DFT results

r²SCAN predicts that Li₂CaI₄ (C2/m) has an electron band mass of 0.82 m0.
PET-OMat-S (machine-learned potential) gives In3AlP3Sb (R3m) (+2.25% shear strain between [0001] and [11-20]) a lowest q = 0 optical phonon frequency ν_opt (minus sign if imaginary) of 33.36 cm-1.
GGA-PBEsol gives Nb₂Mo₂CN₂ (Imm2) a lowest q = 0 optical phonon frequency ν_opt (minus sign if imaginary) of -130.7 cm-1.
GGA-PBEsol gives YCu5Te (P4/mmm) a density of states within about 0.2 eV of the Fermi energy of 0.465 states/eV per atom, an elastic stiffness constant C11 of 91.63 GPa, an elastic stiffness constant C12 of 86.25 GPa, an elastic stiffness constant C13 of 79.30 GPa, an elastic stiffness constant C33 of 136.7 GPa and an elastic stiffness constant C44 of -10.57 GPa.